Computed values

r2SCAN meta-GGA gives BaDyIO6 (P312, No. 149) an average QTAIM atomic volume of Ba of 26.6 Å3, an average QTAIM atomic volume of Dy of 14.2 Å3, an average QTAIM atomic volume of I of 8.4 Å3 and an average QTAIM atomic volume of O of 16.9 Å3. r2SCAN meta-GGA gives Ca3Y3ScS8 (R-3m, No. 166) an average QTAIM atomic volume of Ca of 13.2 Å3, an average QTAIM atomic volume of Y of 14.9 Å3, an average QTAIM atomic volume of Sc of 10.5 Å3 and an average QTAIM atomic volume of S of 31.0 Å3. r2SCAN meta-GGA predicts that LaPd4Sn12 (Im-3, No. 204) has an average QTAIM atomic volume of La of 25.9 Å3, an average QTAIM atomic volume of Pd of 21.6 Å3 and an average QTAIM atomic volume of Sn of 25.8 Å3. r2SCAN meta-GGA predicts that Rh3Zn2 (P4/mmm, No. 123) has an average QTAIM atomic volume of Rh of 15.5 Å3 and an average QTAIM atomic volume of Zn of 10.3 Å3. r2SCAN meta-GGA predicts that MgPd4Sn3 (I4/mmm, No. 139) has an average QTAIM atomic volume of Mg of 5.6 Å3, an average QTAIM atomic volume of Pd of 19.8 Å3 and an average QTAIM atomic volume of Sn of 18.7 Å3. r2SCAN meta-GGA predicts that Na5B2P3O13 (P21, No. 4) has an average QTAIM atomic volume of Na of 8.7 Å3, an average QTAIM atomic volume of B of 1.2 Å3, an average QTAIM atomic volume of P of 2.8 Å3 and an average QTAIM atomic volume of O of 16.4 Å3. r2SCAN meta-GGA predicts that Zn3Al12Ge (P4/mmm, No. 123) has an average QTAIM atomic volume of Zn of 17.3 Å3, an average QTAIM atomic volume of Al of 14.9 Å3 and an average QTAIM atomic volume of Ge of 22.8 Å3. r2SCAN+rVV10 predicts that Fr2TlGaCl6 (Fm-3m, No. 225) has an average QTAIM atomic volume of Fr of 43.3 Å3, an average QTAIM atomic volume of Tl of 28.2 Å3, an average QTAIM atomic volume of Ga of 9.1 Å3 and an average QTAIM atomic volume of Cl of 31.1 Å3. r2SCAN meta-GGA predicts that Ce8CoGa3 (P63mc, No. 186) has an average QTAIM atomic volume of Ce of 24.2 Å3, an average QTAIM atomic volume of Co of 20.4 Å3 and an average QTAIM atomic volume of Ga of 28.3 Å3. r2SCAN+rVV10 predicts that CaAuScTe3 (P21/m, No. 11) has an average QTAIM atomic volume of Ca of 14.7 Å3, an average QTAIM atomic volume of Au of 23.4 Å3, an average QTAIM atomic volume of Sc of 11.7 Å3 and an average QTAIM atomic volume of Te of 37.9 Å3. r2SCAN meta-GGA gives Rh2TiGa (Fm-3m) an average QTAIM atomic volume of Rh of 17.6 Å3, an average QTAIM atomic volume of Ti of 9.0 Å3 and an average QTAIM atomic volume of Ga of 12.0 Å3. r2SCAN meta-GGA gives HfRh6Sb (P4/mmm, No. 123) an average QTAIM atomic volume of Hf of 11.6 Å3, an average QTAIM atomic volume of Rh of 15.6 Å3 and an average QTAIM atomic volume of Sb of 15.3 Å3. r2SCAN meta-GGA gives ordered LaGa0.8Al0.2 (P4/mmm, No. 123) an average QTAIM atomic volume of La of 24.9 Å3, an average QTAIM atomic volume of Ga of 28.9 Å3 and an average QTAIM atomic volume of Al of 29.9 Å3. r2SCAN meta-GGA gives SrAs2O6 (C2/c, No. 15) an average QTAIM atomic volume of Sr of 17.5 Å3, an average QTAIM atomic volume of As of 6.6 Å3 and an average QTAIM atomic volume of O of 14.4 Å3. r2SCAN meta-GGA gives Sc4NbRu5 (P4/mmm) an average QTAIM atomic volume of Sc of 10.0 Å3, an average QTAIM atomic volume of Nb of 13.0 Å3 and an average QTAIM atomic volume of Ru of 21.8 Å3. r2SCAN meta-GGA gives TiW4Cr (C2/m, No. 12) an average QTAIM atomic volume of Ti of 9.4 Å3, an average QTAIM atomic volume of W of 17.4 Å3 and an average QTAIM atomic volume of Cr of 11.9 Å3.